Calculated properties

compound	symmetry	case	method	remark	result
ordered In0.5Al0.5P	P-4m2	point defect Cl_P	DD-RSH-CAM	-	distance from the Cl atom to its nearest neighbour, Al (charge +2) 2.54 Å; displacement of the Cl atom from the lattice site (charge +2) 0.08 Å; distance from the Cl atom to its nearest neighbour, Al (charge 0) 2.34 Å; displacement of the Cl atom from the lattice site (charge 0) 1.00 Å
ordered In0.25Al0.75P	P-43m	point defect Cl_i, an ordered alloy	r2SCAN meta-GGA	the guest may have taken a host atom's site	distance from the Cl atom to its nearest neighbour, Al (charge +3) 2.34 Å